crystal & case & theory & remark & stable charge with the Fermi level at the VBM of 4H-SiC [e] & stable charge with the Fermi level at the CBM of 4H-SiC [e] \\
\hline
interstitial H near the interface of SiO2 on 4H-SiC(1-100) & 1.8 Å into the amorphous SiO2 from interface 2, bonded to 1 O at charge +1, bonded to 1 C at charge -1 & HISS & one site in one model; shallow levels aren't counted; the H stays a proton, with its electrons on the stack's own atoms; its depth differs with its charge & 1 & -1 \\